full-Heusler TiFe2Ge in Fm-3m | HSE06 | theoretical direct band gap 1.791 eV
Sn2K2TeSe5 in P1 | MACE-MPA-0 (machine-learned potential) | average volume per atom 34.7 Å³ per atom
Cd2Pb2STe3 in P3m1, on the lattice of Cd2Hg2STe3 | HSE06 | theoretical direct band gap 1.589 eV
RhRb4O4 in C2/m | MACE-MPA-0 (machine-learned potential) (remark: without LO-TO splitting) | top zone-centre optical mode 606 cm^-1
RuCrVTa in P4mm | BEEF-vdW | average volume per atom 14.3 Å³ per atom
HfZr3N2 in Amm2 | r2SCAN+rVV10 | average volume per atom 15.8 Å³ per atom
RhNiAl2 in P4/mmm | r2SCAN | ρλ figure of merit for basal-plane transport 11.56 10⁻¹⁶ Ω m² | (ρλ)_c 10.30 10⁻¹⁶ Ω m²
Cd2MgSeSTe in Cm | PET-OMAD-S (machine-learned potential) | alloy formation enthalpy from the Imm2 parent compounds MgCd2S2Te and MgCd2Se2Te 0.986 meV per atom
V2MoB6 in P6/mmm | WC | average volume per atom 8.1 Å³ per atom
BeKSb in P-6m2 | HSE06 | electron band mass 0.42 m0
Co2NbSi2 in I4/mmm | PBEsol+DMFT | largest lasting magnetic moment of any d shell in the paramagnetic regime 0.116 Bohr magnetons | largest unscreened (instantaneous) d-shell local moment 1.738 Bohr magnetons | quasiparticle mass enhancement 1/Z 1.262
Ga3K3S3Te2Se in P31m | mTASK | electronic density of states near the Fermi level (within about 0.4 eV) 0.748 states/eV per atom
AuCaSrAs in F-43m | HSE06 | electron band mass 0.15 m0
Fr2AsOCl4F in I4mm, -2.4% uniaxial strain along [001], other dimensions held | r2SCAN (remark: without LO-TO splitting) | top zone-centre optical mode 856 cm^-1
InCuAgY in Imm2 | HSE06 | electronic density of states near the Fermi level (within about 0.4 eV) 0.279 states/eV per atom
CuNiPdSi in I-4m2, with the lattice vectors of PdNiCuGa | rMS-RPBEl | total magnetic moment per atom 0.00 μ_B/atom
InAl2P3 in Immm | MS0 | average volume per atom 17.6 Å³ per atom
α-oxygen (O), at 3 gigapascals | HSE06+D3 | largest single-site spin moment (m_max) 0.831 Bohr magnetons
Al2CuIr in Fm-3m | LDA | single-crystal elastic constant C44 111.7 GPa | VRH Poisson's ratio 0.378
Sn2Pb2SeSTe2 in P2/m | PET-OMat-S (machine-learned potential) | ΔH_f -0.40 eV/atom
Zr4CN3 in R-3m, at 9 gigapascals | PBEsol | electronic density of states near the Fermi level (within about 0.2 eV) 0.289 states/eV per atom
Ga2InAl2As5 in Cm, +2.4% biaxial strain parallel to (010), zero out-of-plane strain | DD-PBE0 | theoretical direct band gap 0.761 eV
Al6P5As in P3m1, at 1 gigapascals | PBEsol | average volume per atom 20.7 Å³ per atom
Y4Sb2S3 in P-3m1 | r2SCAN+rVV10 | electronic density of states near the Fermi level (within about 0.2 eV) 0.103 states/eV per atom
Al5Ru in P-3m1 | HSE06 | K_0 107 GPa
InTa7 in Fm-3m, with the lattice vectors of Zr7In | HSE06 (remark: doubtful: the average over energy may be far from the value at the Fermi level itself, and can even change the other way) | electronic density of states near the Fermi level (within about 0.2 eV) 0.970 states/eV per atom
Ca2Sn (dicalcium stannide) in Fm-3m, with the lattice vectors of Ca2Ge | HSE06 (remark: without LO-TO splitting) | top zone-centre optical mode 210 cm^-1
Pt3Ir in Pm-3m, with the lattice vectors of IrRh3 | HSE06 | electronic density of states near the Fermi level (within about 0.2 eV) 0.883 states/eV per atom
Ga4InP2As3 in R3m | r2SCAN | electron band mass 0.07 m0
SrPt2SiAl in I-4m2 | MACE-MPA-0 (machine-learned potential) | average volume per atom 19.6 Å³ per atom
Ag2Mg2RbKTe4 in C222 | PBEsol | transverse wave speed c_T in a polycrystalline solid 1.422 km/s | Debye temperature from elastic constants 152.1 K
Y3SiC in Pm-3m | SevenNet-l3i5 (machine-learned potential) | Voigt–Reuss–Hill shear modulus 49.60 GPa | VRH Young's modulus 124.1 GPa | single-crystal elastic constant C11 163.3 GPa | single-crystal elastic constant C12 42.96 GPa | single-crystal elastic constant C44 43.57 GPa | VRH Poisson's ratio 0.251